First-principles data

We ran DFT (PBEsol) on the (100) facet of CoPS (cobalt phosphosulfide) [Pca2_1] (10.7 Å thin film) and found that its surface energy is 1.51 J/m². When the (110) surface of TiAu2Al [Fm-3m] (6.8 Å film) is calculated with r2SCAN meta-GGA, the surface energy is 1.37 J/m². When the (100) surface of V4Pd [Fmmm] (9.2 Å film) is calculated with r2SCAN meta-GGA, the surface energy is 2.53 J/m². We ran r2SCAN meta-GGA on the (100) surface of Pb4S3Se [P21/m] (7.9 Å film) and found that its surface energy is 0.35 J/m². We ran SevenNet-0 (machine-learned potential) on a LiGdO2(100) slab [Pnma] (11.3 Å thin film) and found that its surface energy is 1.12 J/m². When the (100) facet of Gd2CuO4 (gadolinium cuprate) [I4/mmm] (3.9 Å thin film) is calculated with r²SCAN+SOC (remark: doubtful: it includes the strain energy of another functional's geometry), the surface energy is 1.23 J/m². When a WSTe(110) slab [F-43m] (9.0 Å thin film) is calculated with MACE-MPA-0 (machine-learned potential), the surface energy is 0.93 J/m². When an AuSb(110) slab [Fm-3m] (6.0 Å thin film) is calculated with PET-MAD-S 1.6 (machine-learned potential), the surface energy is 0.51 J/m².